## Hg₃ZnSeTe₃ (Pmm2, No. 25)
Stillinger-Weber (force field) results
lowest optical phonon at the zone centre (negative if imaginary): 39.79 cm⁻¹

## FeNi₄ (Immm, No. 71), +3% biaxial strain in (100), no Poisson relaxation
PBEsol results
lowest optical phonon at the zone centre (negative if imaginary): 110.9 cm⁻¹

## BaAgO₂ (P4/mmm, No. 123)
r²SCAN results
lowest optical phonon at the zone centre (negative if imaginary): 97.39 cm⁻¹

## NbZrTi₂N₄ (Pmm2, No. 25)
SevenNet-l3i5 (machine-learned potential) results
lowest optical phonon at the zone centre (negative if imaginary): 143.5 cm⁻¹